First-principles data

Crystal	Symmetry	System	Functional	Substitution energy [eV]
trigonal ordered CdS0.125Se0.375Te0.5	P3m1	arsenic atom occupying a selenium lattice site (As_Se) (site 2 of 3), 1/9 substitution	MACE-MPA-0 (machine-learned potential)	1.2
Cs3IrO4	I4/mmm	Pt substituting for Ir, 1 in 4	MACE-MPA-0+D3(BJ) (machine-learned potential)	1.0